Calculated properties

| Crystal | Symmetry | Case | Theory | Remark | Result | measured |
|---|---|---|---|---|---|---|
| MoCo2 | Fd-3m | on the lattice of NbCo2 | LDA | - | density of states within about 0.2 eV of the Fermi level 1.835 states/eV per atom; spin polarisation near the Fermi level -12.44 %; largest spin moment on one atom 0.396 μB | - |
| GaSc2PAs2 | P-6m2 | - | WC | - | density of states within about 0.2 eV of the Fermi level 0.336 states/eV per atom | - |
| VTi3Si4 | Pmmm | -1.5% biaxial strain in the (010) plane | WC | - | density of states within about 0.2 eV of the Fermi level 0.627 states/eV per atom | - |
| Ga3BAs4 | R3m | on the lattice of In3BAs4 | PBE+D3 | doubtful | density of states within about 0.2 eV of the Fermi level 0.025 states/eV per atom | - |
| BiMg2 | P6/mmm | - | PBE | doubtful | density of states within about 0.2 eV of the Fermi level 0.545 states/eV per atom; mean Fermi velocity 8.908 10⁵ m/s | - |
| ZrSnSe4 | - | sheet | PBE | - | density of states within about 0.2 eV of the Fermi level 0.224 states/eV per atom | - |
| GaTi2 | P6_3/mmc | +2% uniaxial strain along [11-20] | PBE | - | density of states within about 0.2 eV of the Fermi level 1.219 states/eV per atom; energy relative to the unstrained cell 3.127 meV/atom; uniaxial stress, positive in tension 3.178 GPa | - |
| Si7C | P-43m | +2% uniaxial strain along [001] | LAK | - | density of states within about 0.2 eV of the Fermi level 0.012 states/eV per atom | - |
| Co2PdFe | I4/mmm | -1.2% biaxial strain in the (001) plane | r2SCAN | - | density of states within about 0.2 eV of the Fermi level 0.742 states/eV per atom; mean Fermi velocity 3.916 10⁵ m/s; spin polarisation near the Fermi level -65.00 %; largest spin moment on one atom 3.035 μB; energy relative to the unstrained cell 2.518 meV/atom; mean in-plane stress, positive in tension -2.666 GPa | - |
| OsTaBa2O6 | P4/mmm | - | rSCAN | - | density of states within about 0.2 eV of the Fermi level 0.181 states/eV per atom; spin polarisation near the Fermi level -59.25 % | - |
| ordered W0.5Mo0.5Ge0.5Si1.5 | Amm2 | +3% uniaxial strain along [100] | PBE | doubtful | density of states within about 0.2 eV of the Fermi level 0.109 states/eV per atom | - |
| HfTiN2 | Pmmn | -3% biaxial strain in the (001) plane, other dimensions held | PBEsol | - | density of states within about 0.2 eV of the Fermi level 0.340 states/eV per atom | - |
| fcc Ni | - | - | PBEsol | - | density of states within about 0.2 eV of the Fermi level 1.641 states/eV per atom; mean Fermi velocity 2.888 10⁵ m/s; spin polarisation near the Fermi level -79.76 %; shear modulus (Hill average) 106.7 GPa; Young's modulus (Hill average) 276.6 GPa; elastic constant C11 314.7 GPa | shear modulus 77 GPa (annealed), Young's modulus 214 GPa (fcc), C11 244 GPa (fcc, single crystal) |
| Ni2Cu3 | C2/m | -4.5% biaxial strain in the (001) plane, other dimensions held | PBEsol | doubtful: the average over energy may be far from the value at the Fermi level itself, and can even change the other way | density of states within about 0.2 eV of the Fermi level 0.685 states/eV per atom | - |
| PdAu | R-3m | +3.6% biaxial strain in the (10-10) plane, other dimensions held | revPBE | doubtful | density of states within about 0.2 eV of the Fermi level 0.655 states/eV per atom | - |
| InLiO | P4/mmm | - | rev-vdW-DF2 | - | density of states within about 0.2 eV of the Fermi level 0.168 states/eV per atom; mean Fermi velocity 7.335 10⁵ m/s | - |
| NiPdCoFe | Pmmm | +3% biaxial strain in the (100) plane | PBEsol | - | density of states within about 0.2 eV of the Fermi level 0.723 states/eV per atom; mean Fermi velocity 3.648 10⁵ m/s; spin polarisation near the Fermi level -54.76 %; largest spin moment on one atom 2.864 μB; energy relative to the unstrained cell 13.86 meV/atom; mean in-plane stress, positive in tension 5.824 GPa | - |
| TaBiCa2O6 | P4/mmm | - | r2SCAN | doubtful | density of states within about 0.2 eV of the Fermi level 0.099 states/eV per atom | - |
| HfTiCN | P4/mmm | - | PBE | - | density of states within about 0.2 eV of the Fermi level 0.293 states/eV per atom; mean Fermi velocity 6.691 10⁵ m/s | - |
| B2 AlRu | Pm-3m | - | SCAN | - | density of states within about 0.2 eV of the Fermi level 0.744 states/eV per atom; mean Fermi velocity 5.902 10⁵ m/s | - |
| γ-Nb4N3 | I4/mmm | +0.75% biaxial strain in the (110) plane | PBE | - | density of states within about 0.2 eV of the Fermi level 0.412 states/eV per atom; energy relative to the unstrained cell 2.064 meV/atom; mean in-plane stress, positive in tension 3.783 GPa | - |
| Ti3InN4 | Pm-3m | - | LDA | - | density of states within about 0.2 eV of the Fermi level 0.486 states/eV per atom | - |
| PdPtRuMn | Pmmm | on the lattice of MnFePtPd | LDA | - | density of states within about 0.2 eV of the Fermi level 1.018 states/eV per atom; mean Fermi velocity 3.533 10⁵ m/s; spin polarisation near the Fermi level 35.14 %; largest spin moment on one atom 2.685 μB | - |
| SnZnAu2Se4 | I-42m | - | RPBE | doubtful | density of states within about 0.2 eV of the Fermi level 0.130 states/eV per atom | - |